DFT results

Sb2AsS2 (C2/m, #12), ε_biax = +4.5% in the (100) plane, all other strains zero | HSE06+D3 | calculated band gap: 0.91 eV
CdAu4Hf (C2/m, #12), at the lattice parameters of HfAu4Zn | HSE | calculated band gap: 0.00 eV